We ran r²SCAN on Si-doped polar orthorhombic (Pca2_1) HfO2 with Si on 6.25% of the cation sites and uncompensated vacancies on 1.56% of the O sites (unstressed, one Hf30Si2O63 SQS, uniform polarization inversion, polar → tetragonal → reversed polar) (remark: not checked against measurements; the tetragonal structure is distorted) and found that its activation barrier for ferroelectric switching is 47.9 meV per formula unit, its energy difference between the reversed and initial states at fixed dopant positions is 18.3 meV per formula unit and its half of the polarisation reversal 2P_s along the c-axis is 42.1 μC/cm2.
We ran HSE06 on r2SCAN+rVV10 geometries on polar orthorhombic (Pca21) ZrO2 ((111) film at +1% biaxial strain, uniform polarization reversal through the tetragonal structure) (remark: not checked against measurements) and found that its activation barrier for ferroelectric switching is 37.4 meV per formula unit.
We ran PBEsol on polar orthorhombic (Pca21) HfO2 with uncompensated vacancies on 1.56% of the O sites ((111) film at 0% biaxial strain, Hf32O63 cell, uniform polarization reversal with oxygen crossing the cation planes, through Pbcm) (remark: not checked against measurements) and found that its activation barrier for ferroelectric switching is 163.7 meV per formula unit, its energy difference between the reversed and initial states at fixed dopant positions is 0.0 meV per formula unit and its half of the polarisation reversal 2P_s along the c-axis is 67.1 μC/cm2.
When wurtzite Al0.75Sc0.25N doped with 2.08% La on the cation sites (stress-free, one Al35Sc12LaN48 SQS, most favourable unconstrained ferroelectric reversal path identified in a cell of 48 f.u.) is calculated with LDA (remark: not checked against measurements), the activation barrier for ferroelectric switching is 81.1 meV per formula unit.
When polar orthorhombic (Pca21) HfO2 with Bi on 6.25% of the cation sites and compensating vacancies on 1.56% of the O sites (stress-free, one Hf30Bi2O63 SQS, most favourable unconstrained ferroelectric reversal path identified in a cell of 32 f.u.) is calculated with r²SCAN (remark: not checked against measurements), the activation barrier for ferroelectric switching is 56.8 meV per formula unit.
When polar orthorhombic (Pca21) ZrO2 with Gd on 6.25% of the cation sites and Nb on 6.25% of the cation sites (fully relaxed at zero stress, one Zr28Gd2Nb2O64 special quasirandom structure, uniform switching path that exchanges the polar and spacer layers) is calculated with HSE06 on r2SCAN+rVV10 geometries (remark: not checked against measurements), the activation barrier for ferroelectric switching is 28.7 meV per formula unit.
We ran LDA on polar orthorhombic (Pca21) Hf0.5Zr0.5O2 with Gd on 12.5% of the cation sites and Nb on 12.5% of the cation sites (stress-free, one Hf12Zr12Gd4Nb4O64 SQS, most favourable unconstrained ferroelectric reversal path identified in a cell of 32 f.u.) (remark: not checked against measurements) and found that its activation barrier for ferroelectric switching is 20.2 meV per formula unit.
When La-substituted wurtzite AlN (8.33% of all cation sites) with neighboring c-plane cation layers filled one by one (zero stress, Al44La4N48 supercell, homogeneous polarization switching via the layered hexagonal phase) is calculated with r²SCAN (remark: not checked against measurements), the activation barrier for ferroelectric switching is 315.1 meV per formula unit, the energy difference between the reversed and initial states at fixed dopant positions is 0.0 meV per formula unit and the half of the polarisation reversal 2P_s along the c-axis is 127.2 μC/cm2.
We ran r2SCAN+rVV10 on polar orthorhombic (Pca21) HfO2 with Sc on 6.25% of the cation sites and Ta on 6.25% of the cation sites (unstressed, one Hf28Sc2Ta2O64 SQS, uniform polarization inversion, polar → tetragonal → reversed polar) (remark: not checked against measurements) and found that its activation barrier for ferroelectric switching is 83.5 meV per formula unit, its energy difference between the reversed and initial states at fixed dopant positions is -1.2 meV per formula unit and its half of the polarisation reversal 2P_s along the c-axis is 54.5 μC/cm2.
We ran r2SCAN+rVV10 on wurtzite GaN doped with 8.33% Gd on the cation sites ((0001) film, equibiaxial strain -3%, one SQS realization (Ga44Gd4N48), lowest unconstrained path found for polarization switching in 48 f.u.) (remark: not checked against measurements) and found that its activation barrier for ferroelectric switching is 107.8 meV per formula unit.
We ran r2SCAN+rVV10 on wurtzite ZnO doped with 66.7% Mg on the cation sites ((0001) film, equibiaxial strain -2%, one SQS realization (Mg32Zn16O48), lowest unconstrained path found for polarization switching in 48 f.u.) (remark: not checked against measurements) and found that its activation barrier for ferroelectric switching is 69.0 meV per formula unit.
We ran r²SCAN on polar orthorhombic (Pca21) Hf0.5Zr0.5O2 with Gd on 6.25% of the cation sites and compensating vacancies on 1.56% of the O sites ((001) film, equibiaxial strain 0%, one SQS realization (Hf15Zr15Gd2O63), lowest unconstrained path found for polarization switching in 32 f.u.) (remark: not checked against measurements; the path passes a structure below both polar states) and found that its activation barrier for ferroelectric switching is 33.2 meV per formula unit.
When ZrO2:Ge (Pca2₁, Ge on 6.25% of cation sites) ((111) film, equibiaxial strain +2%, one SQS realization (Zr30Ge2O64), lowest unconstrained path found for polarization switching in 32 f.u.) is calculated with PBEsol (remark: not checked against measurements; the polar phase is strongly distorted; the path passes a structure below both polar states), the activation barrier for ferroelectric switching is 2.2 meV per formula unit.
When wurtzite AlN with La on 16.7% of the cation sites ((0001) film at +2% biaxial strain, one quasi-random Al40La8N48 cell, lowest unconstrained path found for polarization reversal in 48 formula units) is calculated with HSE06 on r2SCAN+rVV10 geometries (remark: not checked against measurements), the activation barrier for ferroelectric switching is 32.7 meV per formula unit.
We ran r²SCAN on anion-doped polar o-HfO2 with 6.25% of the anion sites occupied by N and 3.12% of the O sites vacant as charge compensation (zero stress, Hf32O58N4 supercell, lowest-energy unconstrained polarization switching path found for 32 formula units) (remark: not checked against measurements) and found that its activation barrier for ferroelectric switching is 32.4 meV per formula unit.
When wurtzite Al0.83Sc0.17N doped with 8.33% Ga on the cation sites (stress-free, one Al36Sc8Ga4N48 SQS, most favourable unconstrained ferroelectric reversal path identified in a cell of 48 f.u.) is calculated with LDA (remark: not checked against measurements), the activation barrier for ferroelectric switching is 78.1 meV per formula unit.
We ran PBEsol on wurtzite GaN with Er on 16.7% of the cation sites (stress-free, one quasi-random Ga40Er8N48 cell, lowest unconstrained path found for polarization reversal in 48 formula units) (remark: not checked against measurements) and found that its activation barrier for ferroelectric switching is 89.7 meV per formula unit.
When polar orthorhombic (Pca21) HfO2 with Sc on 18.8% of the cation sites and compensating vacancies on 4.69% of the O sites (stress-free, one Hf26Sc6O61 SQS, most favourable unconstrained ferroelectric reversal path identified in a cell of 32 f.u.) is calculated with r²SCAN (remark: not checked against measurements; the polar phase is strongly distorted; a more distorted form of the stress-free polar phase is lower), the activation barrier for ferroelectric switching is 44.8 meV per formula unit.
We ran r²SCAN on polar orthorhombic (Pca21) HfO2 with Ca on 6.25% of the cation sites and compensating vacancies on 3.12% of the O sites (stress-free, one Hf30Ca2O62 SQS, most favourable unconstrained ferroelectric reversal path identified in a cell of 32 f.u.) (remark: not checked against measurements) and found that its activation barrier for ferroelectric switching is 31.5 meV per formula unit.
We ran HSE06 on r2SCAN+rVV10 geometries on polar orthorhombic (Pca21) Hf0.5Zr0.5O2 with Sn on 6.25% of the cation sites and uncompensated vacancies on 1.56% of the O sites (stress-free, one quasi-random Hf15Zr15Sn2O63 cell, lowest unconstrained path found for polarization reversal in 32 formula units) (remark: not checked against measurements; may be too low; the saddle is unconfirmed; a path that begins at a vacancy wasn't tried) and found that its activation barrier for ferroelectric switching is 21.0 meV per formula unit.
When polar orthorhombic (Pca21) Hf0.5Zr0.5O2 with C on 6.25% of the cation sites (stress-free, one quasi-random Hf15Zr15C2O64 cell, uniform polarization reversal through the tetragonal structure) is calculated with PBEsol (remark: not checked against measurements; the tetragonal structure is distorted), the activation barrier for ferroelectric switching is 92.6 meV per formula unit, the energy difference between the reversed and initial states at fixed dopant positions is -2.3 meV per formula unit and the half of the polarisation reversal 2P_s along the c-axis is 50.7 μC/cm2.
We ran PBEsol on polar orthorhombic (Pca21) Hf0.5Zr0.5O2 with Si on 6.25% of the cation sites and uncompensated vacancies on 3.12% of the O sites (stress-free, one quasi-random Hf15Zr15Si2O62 cell, uniform polarization reversal with oxygen crossing the cation planes, through Pbcm) (remark: not checked against measurements; the polar phase is strongly distorted) and found that its activation barrier for ferroelectric switching is 184.2 meV per formula unit, its energy difference between the reversed and initial states at fixed dopant positions is 30.3 meV per formula unit and its half of the polarisation reversal 2P_s along the c-axis is 77.2 μC/cm2.
We ran r²SCAN on polar orthorhombic (Pca21) HfO2 with La on 3.12% of the cation sites and Ta on 3.12% of the cation sites (stress-free, one Hf30LaTaO64 SQS, most favourable unconstrained ferroelectric reversal path identified in a cell of 32 f.u.) (remark: not checked against measurements) and found that its activation barrier for ferroelectric switching is 63.0 meV per formula unit.
We ran r2SCAN+rVV10 on polar orthorhombic (Pca21) Hf0.5Zr0.5O2 with La on 6.25% of the cation sites and compensating vacancies on 1.56% of the O sites (uniform cation-plane-crossing switching path through Pbcm (oxygen crosses), (001) film, ε_biax = +1%, one quasirandom Hf15Zr15La2O63 cell) (remark: not checked against measurements) and found that its activation barrier for ferroelectric switching is 142.0 meV per formula unit, its energy difference between the reversed and initial states at fixed dopant positions is 6.3 meV per formula unit and its half of the polarisation reversal 2P_s along the c-axis is 66.8 μC/cm2.